Simulation summary

We ran r²SCAN ΔSCF on r²SCAN+rVV10 geometries on a surface Pt atom (bonded to 9 Pt, and to Cl of the adsorbate; level with the adsorbate-free surface's top heavy atom; one of 4 alike) beside the adsorbed product of the step SiH2Cl2 → SiH2Cl* + Cl* on clean (111) surface of platinum (θ = 0.94 nm⁻²) (remark: its lab check passed, but had no case like this; the program warned about the relaxation's electronic state; the product may have lower forms) and found that its core-level Pt 4f7/2 binding energy (from the Fermi level, calibrated to one measured line) is 70.98 eV, its core-level Pt 4f7/2 binding-energy shift (relative to the substrate's own line) is -0.08 eV, its initial-state part of the Pt 4f7/2 shift (relative to the substrate's own line) is -0.20 eV and its final-state (screening) part of the Pt 4f7/2 shift (relative to the substrate's own line) is 0.12 eV.